Computed values

r2SCAN+rVV10 gives a ferroelectric Pca2_1 Hf0.5Zr0.5O2(001) film sandwiched between Ti-terminated TiN(111) electrodes under short-circuit conditions (8 cation planes thick, ordered alloy, at +1% biaxial strain, rock-salt TiN strained to fit the film, abrupt single-domain model, polarization counted from cubic fluorite, planes counted from the interface that the polarization points away from) (remark: not checked against measurements) a LDOS at EF (cation plane 1) of 0.21 per eV per cation, a LDOS at EF (cation plane 2) of 0.014 per eV per cation, a LDOS at EF (cation plane 3) of 0.0017 per eV per cation, a LDOS at EF (cation plane 4) of 0.00028 per eV per cation, a LDOS at EF (cation plane 5) of 0.00073 per eV per cation and a LDOS at EF (cation plane 6) of 0.0084 per eV per cation.
r2SCAN+rVV10 gives an MFM capacitor at V = 0 (film: Pca21 Hf0.5Zr0.5O2 (001), both electrodes: Cr (110)) (8 cation planes thick, ordered alloy, bcc Cr strained to fit the film, abrupt single-domain model, polarization counted from cubic fluorite, polarized from bottom to top, with one O moved from the film's outermost layer into the electrode at the bottom interface, one per 79 Å², neutral cell, planes counted from the interface that the polarization points away from) (remark: not checked against measurements; the electrode is strained by up to 5.4%) a LDOS at EF (cation plane 1) of 0.10 per eV per cation, a LDOS at EF (cation plane 2) of 0.0069 per eV per cation, a LDOS at EF (cation plane 3) of 0.00034 per eV per cation, a LDOS at EF (cation plane 4) of 2.7e-05 per eV per cation, a LDOS at EF (cation plane 5) of 4.9e-05 per eV per cation and a LDOS at EF (cation plane 6) of 0.00064 per eV per cation.
r2SCAN+rVV10 predicts that a short-circuited Pt(111)/wurtzite Al0.67Sc0.33N(0001)/Pt(111) capacitor (8 cation planes thick, ordered alloy with zigzag chains of the rarer cation, fcc Pt strained to fit the film, abrupt single-domain model, with Ru in place of the metal of the electrode's first plane at its top interface, polarized toward the top interface, planes counted from the interface that the polarization points away from) (remark: not checked against measurements) has a LDOS at EF (cation plane 1) of 0.020 per eV per cation, a LDOS at EF (cation plane 2) of 0.0033 per eV per cation, a LDOS at EF (cation plane 3) of 0.00038 per eV per cation, a LDOS at EF (cation plane 4) of 0.00012 per eV per cation, a LDOS at EF (cation plane 5) of 0.00016 per eV per cation and a LDOS at EF (cation plane 6) of 0.0015 per eV per cation.
r2SCAN+rVV10 gives a shorted capacitor of polar (Pca21) ZrO2 (001) between W(110) electrodes (8 cation planes thick, bcc W strained to fit the film, abrupt single-domain model, polarization counted from cubic fluorite, with 1/2 O added and 1/2 H added for each outermost cation at its top interface, polarized toward the top interface, planes counted from the interface that the polarization points away from) (remark: not checked against measurements) a LDOS at EF (cation plane 1) of 0.11 per eV per cation, a LDOS at EF (cation plane 2) of 0.0068 per eV per cation, a LDOS at EF (cation plane 3) of 0.00034 per eV per cation, a LDOS at EF (cation plane 4) of 2.9e-05 per eV per cation, a LDOS at EF (cation plane 5) of 3.1e-05 per eV per cation and a LDOS at EF (cation plane 6) of 0.00044 per eV per cation.